Compound; Space group; Case; Method; Remark; Substitutional energy [eV]
Ag2ZnSiO4; Pc; Se substituting for Zn, 1 in 4; HSE06 hybrid DFT; doubtful: it includes the strain energy of another functional's geometry; 4.27
NbWIr₆; No. 187; Ti-on-W substitution (Ti_W), on 1 of 6 sublattice sites; DFT (PBEsol); -; -1.58
Ba5Ta4O15; P-3m1; S substituting for O (site 1 of 3), 1 in 15; HSE06 hybrid DFT; doubtful: it includes the strain energy of another functional's geometry; 3.74
3R-copper indium oxide; -; Ca-on-In substitution (Ca_In), on 1 of 7 sublattice sites; MACE-MPA-0 (machine-learned potential); -; -2.84
Ag₄TeO₄S; No. 198; Au-on-Ag substitution (Au_Ag) (6-fold site), on 1 of 16 sublattice sites; MS1; doubtful: it includes the strain energy of another functional's geometry; 0.37
TiMo2S6; Cm; Sb substituting for Mo (site 2 of 2), 1 in 6; DFT-LDA; doubtful: it includes the strain energy of another functional's geometry; 4.30
CdHg₂Zn₃S₆; No. 156; Ga-on-Zn substitution (Ga_Zn) (site 2 of 3), on 1 of 9 sublattice sites; DFT (PBEsol); doubtful; 1.02
Rh (rhodium metal); No. 225; substitutional Gd (Gd_Rh), on 1 of 27 sublattice sites; PET-OMat-S (machine-learned potential); -; -0.20